{"formula": "V4Co2Ni3", "sg": "Fmm2", "xc": "N12", "remark": "doubtful: it includes the strain energy of another functional's geometry", "V4Co5–V4Ni5 mixing energy (I4/mmm endmembers as reference) [meV atom⁻¹]": 22.37}